Crystal	Symmetry	Theory	σ<sub>abs</sub>/V for a small spherical nanoparticle in water at λ = 400–700 nm [μm²/μm³]	σ<sub>abs</sub>/V for a small spherical nanoparticle in water at λ = 700–1350 nm [μm²/μm³]
AgCu<sub>7</sub>	Fm-3m, no. 225	r2SCAN	29	0.97
PdNiAs<sub>4</sub>	P2<sub>1</sub>/c, no. 14	r2SCAN	8.0	2.6
Pd<sub>2</sub>YCa	P4/mmm, no. 123	r2SCAN	36	5.1
Ir<sub>3</sub>Zr<sub>4</sub>	R-3m, no. 166	r2SCAN	14	5.7
Cu<sub>3</sub>BaSe<sub>3</sub>	Pm-3n, no. 223	r2SCAN	3.7	17
MgTi4AlN2	P-6m2	r2SCAN	16	6.3
Sn<sub>3</sub>PtBa	I4mm, no. 107	r2SCAN	15	5.5
Ni<sub>2</sub>CaSi	R-3m, no. 166	r2SCAN	24	5.5
Hf<sub>4</sub>PTe<sub>5</sub>	C2/m, no. 12	r2SCAN+rVV10	16	4.5
In<sub>2</sub>MgSr<sub>4</sub>	R-3m, no. 166	r2SCAN	27	8.0
ordered LaIn<sub>0.5</sub>Al<sub>0.5</sub>	Imm2, no. 44	r2SCAN	16	4.2
Sn<sub>2</sub>Mn<sub>2</sub>Ba	I4/mmm, no. 139	r2SCAN	13	3.1
Ga<sub>3</sub>Zn<sub>3</sub>La	P2<sub>1</sub>/m, no. 11	r2SCAN	10	3.4
Pt<sub>3</sub>IrSr<sub>2</sub>Sb<sub>4</sub>	P-4m2, no. 115	r2SCAN	24	6.5
Pt<sub>2</sub>Mg<sub>4</sub>Y	P4<sub>2</sub>/mnm, no. 136	r2SCAN	24	4.8
Ga<sub>6</sub>InMg<sub>5</sub>	Immm, no. 71	r2SCAN	6.2	1.8
Ti4Ru5Zn	P4/mmm	r2SCAN	6.7	3.8
FeNiRh2	I-4m2	r2SCAN	9.3	2.6
Ta4Nb3Mn	P4/mmm	r2SCAN	13	4.5
Ce2CmO6	P-3m1	r2SCAN	8.4	1.2
InAuPdY	F-43m, no. 216	r2SCAN	33	3.3
Ni<sub>7</sub>Ti<sub>3</sub>P<sub>4</sub>	C2/m, no. 12	r2SCAN	13	4.4
ZnNi<sub>3</sub>Sr<sub>3</sub>	Cmcm, no. 63	r2SCAN	21	7.1
ScFe4Ru	F-43m	r2SCAN	12	3.2